crystal  case  theory  remark  ΔE_B(O 1s) with respect to the pristine-film O average [eV]
low-density amorphous structure of InGaZnO₄ at 5.53 grams per cubic centimetre  O atom (neighbours Zn at 1.93 Å (which has 4 O), In at 2.05 Å (4 O), In at 2.21 Å (5 O), In at 2.59 Å (5 O); 3.42 Å from the defect) at an O vacancy holding one H (charge +1; as H on metal; the missing O was bonded to 2 In and 1 Ga; nearest metals In at 2.1 Å, In at 2.2 Å, Ga at 2.9 Å, Zn at 3.8 Å and Zn at 4.1 Å)  r2SCAN ΔSCF  not checked against measurements; a learned potential made the glass; without the cell's charged background, about 0.2 eV higher per unit of positive charge  -0.36